[vdW-DF3-opt1] BaIrGa2 [R-3m, no. 166] (remark: doubtful: it includes the strain energy of another functional's geometry): enthalpy of formation = -0.50 eV per atom
[PBEsol] InAlTe3 [Cc, no. 9]: enthalpy of formation = -0.32 eV per atom
[r²SCAN+SOC] Ta4Mo3 [P6/mmm, no. 191]: enthalpy of formation = -0.02 eV per atom
[LDA] TiAg2F8 [P-3m1, no. 164] (remark: doubtful: it includes the strain energy of another functional's geometry): enthalpy of formation = -2.21 eV per atom
[r²SCAN+D3(BJ)-ATM] ZrCuSn [P63mc]: enthalpy of formation = -0.45 eV per atom
[SevenNet-0 (machine-learned potential)] Co3Pt2NiSi3 [P3m1]: enthalpy of formation = -0.45 eV per atom
[PBEsol] Ca2Ni6CuAg3 [Imm2, no. 44]: enthalpy of formation = -0.02 eV per atom
[SevenNet-l3i5 (machine-learned potential)] FeAuSb4 [P2/m, no. 10]: enthalpy of formation = -0.08 eV per atom
[LAK] MnReIr8 [P4/m, no. 83] (remark: doubtful: it includes the strain energy of another functional's geometry): enthalpy of formation = -0.14 eV per atom
[WC] BaZn2Ga5 [Immm, no. 71] (remark: doubtful: it includes the strain energy of another functional's geometry): enthalpy of formation = -0.28 eV per atom
[r2SCAN] KZrTe2 [R3m]: enthalpy of formation = -1.16 eV per atom
[PET-MAD-S 1.6 (machine-learned potential)] Ba8Ag2AsP [C2/m, no. 12]: enthalpy of formation = -0.59 eV per atom
[r2SCAN] ScNi2P2 [I4/mmm, no. 139]: enthalpy of formation = -1.02 eV per atom
[vdW-DF2] ZrTi6Sb6 [P6/mmm, no. 191] (remark: doubtful: it includes the strain energy of another functional's geometry): enthalpy of formation = -0.26 eV per atom
[MACE-MPA-0 (machine-learned potential)] BaMgLa2O5 [Immm, no. 71]: enthalpy of formation = -3.20 eV per atom
[PET-MAD-S 1.6 (machine-learned potential)] Cs2SrSn2Se4 [C2/m, no. 12]: enthalpy of formation = -1.26 eV per atom
[HSE06] CuAg3Al4O8 [R-3m, no. 166]: enthalpy of formation = -2.06 eV per atom
[HSE06] Cu3Nb2O8 [P-1, no. 2] (remark: not the ground state): enthalpy of formation = -1.81 eV per atom
[r2SCAN] WMo4S4Se6 [Cm, no. 8] (remark: doubtful: it includes the strain energy of another functional's geometry): enthalpy of formation = -0.82 eV per atom
[HSE06] HfW3N2 [P4mm, no. 99]: enthalpy of formation = -0.57 eV per atom
[HSE06] Nb4W5Mo [P4/mmm] (remark: doubtful: it includes the strain energy of another functional's geometry): enthalpy of formation = -0.05 eV per atom
[HSE06] Mg3BeCd2Se6 [P1, no. 1]: enthalpy of formation = -1.09 eV per atom
[PBEsol] ZrTi2AgN [P4/mmm, no. 123]: enthalpy of formation = -0.87 eV per atom
[PBEsol] BaCuGe3 [I4mm, no. 107]: enthalpy of formation = -0.41 eV per atom
[mBEEF] Pt3TeSe5 [R3, no. 146] (remark: doubtful: it includes the strain energy of another functional's geometry): enthalpy of formation = -0.38 eV per atom
[vdW-DF2] Zr6CuGa2 [P-62m]: enthalpy of formation = -0.25 eV per atom
[HSE06] Nb3SiN [Cmcm, no. 63] (remark: doubtful: it includes the strain energy of another functional's geometry): enthalpy of formation = -0.96 eV per atom
[PET-OMAD-S (machine-learned potential)] HfTiBi [Pnma]: enthalpy of formation = -0.23 eV per atom
[PBEsol+D3] MgCdSn2O6 [R3, no. 146] (remark: doubtful: it includes the strain energy of another functional's geometry): enthalpy of formation = -1.92 eV per atom
[r²SCAN+D3(BJ)] ScO2 [C2/m]: enthalpy of formation = -3.20 eV per atom
[rVV10] AgAl5Se8 [P-42m, no. 111] (remark: doubtful: it includes the strain energy of another functional's geometry): enthalpy of formation = -0.75 eV per atom
[PET-OMat-S (machine-learned potential)] RuNi2Cu [R3m, no. 160]: enthalpy of formation = 0.14 eV per atom